At the DFT-HSE06 level, Li2CdCl2Br2 (Cmmm) shows an E_f of -1.52 eV per atom.
According to DFT (LDA), Au2 Sb1 Tl1 (Pm, No. 6) (remark: doubtful: it includes the strain energy of another functional's geometry) has an E_f of -0.02 eV per atom.
At the AM05 level, Be4 O1 S3 (P-43m, No. 215) shows an atomic volume of 12.1 Å³/atom.
According to PET-OMat-S (machine-learned potential), In6PSb5 (C222) (at 1 GPa) (remark: without LO-TO splitting) has an ω_max(Γ) of 278 1/cm.
At the DFT-HSE06 level, Al1 Ga1 N5 Sc3 (R3m, No. 160) (-3% strain applied along the [0001] axis) shows a computed band gap of 3.71 eV.
At the HISS+SOC level, Co2 Si2 Ta1 Ti1 (Amm2, No. 38) shows a density of states within about 0.2 eV of the Fermi energy of 0.306 states/eV per atom.
At the r2SCAN+D3(BJ) level, Cl6 Hg1 Pt1 (C2/m, No. 12) (-3% strain applied along the [001] axis) shows an atomic volume of 24.3 Å³/atom.
According to DFT-HSE06, Al3 Ga1 N2 P2 (P3m1, No. 156) (+4.5% (0001) biaxial strain) has a computed direct gap Eg,dir of 0.452 eV, an E_strain of 38.78 meV/atom and a mean in-plane normal stress in the tension-positive convention of 8.344 GPa.
At the DFT-PBEsol level, Cs2 Li2 Se1 Te1 (P4mm, No. 99) shows a Debye temperature from elastic constants of 168.1 K.
According to DFT-HSE06, N2 Ta1 V1 (Cmc2_1, No. 36) has an E_f of -1.29 eV per atom.
At the DFT-PBEsol level, Fe4 Hf5 Ni2 Ti1 (I4/mmm, No. 139) shows an E_f of -0.36 eV per atom.
At the DFT-r2SCAN level, GeSi3 (P2/m) shows a lowest ω_opt(Γ) (< 0 if imaginary) of 84.39 1/cm.
At the PET-OMAD-S (machine-learned potential) level, C1 Nb1 Ru1 Ti1 (P-6m2, No. 187) shows a bulk modulus B of 226 GPa.
At the vdW-DF3-opt1 level, Cl6 Cs2 Ge1 Zn1 (Fm-3m, No. 225) shows a mh* (harmonic average over directions) of 0.627 m_0.
At the DFT-PBEsol level, Ga1 K1 Mg2 O4 (I-42m, No. 121) (remark: without LO-TO splitting) shows an ω_max(Γ) of 618 1/cm.
At the DFT-PBEsol level, Ag1 Sc1 Se2 (R-3m, No. 166) (remark: without LO-TO splitting) shows an ω_max(Γ) of 239 1/cm.
According to DFT-r2SCAN, Ca1 Cl4 K2 (C2/m, No. 12) has an E_f of -2.46 eV per atom.
At the PBE0 level, Al4 Ca1 O8 Sr1 (Pm, No. 6) shows a computed band gap of 7.37 eV.
At the DFT-PBEsol level, Be1 Mg1 Se3 Zn1 (P3m1, No. 156) shows an atomic volume of 21.7 Å³/atom.
According to DFT-HSE06, Pt1 Y1 Zr1 (P4/nmm, No. 129) has an atomic volume of 24.2 Å³/atom.
According to HSE03, Ba1 N3 Ti2 (Immm, No. 71) has a computed band gap of 0.00 eV.
According to r2SCAN+D4, SrLu2Se4 (Fd-3m) has a computed direct gap Eg,dir of 2.772 eV.
According to PET-OMat-S (machine-learned potential), Cu1 Mo2 Ru1 (Fm-3m, No. 225) (remark: doubtful: the cell is unstable against strain in DFT) has a second-order elastic constant C11 of 123.8 GPa, a second-order elastic constant C12 of 267.8 GPa and a second-order elastic constant C44 of 44.99 GPa.
According to DFT (LDA), CdGa2O4 (cadmium gallate) (P-42m, No. 111) (remark: doubtful: it includes the strain energy of another functional's geometry) has an E_f of -1.84 eV per atom. Experiment gives CdGa2O4 (Fd-3m) a formation enthalpy of -1355 kJ/mol (298 K).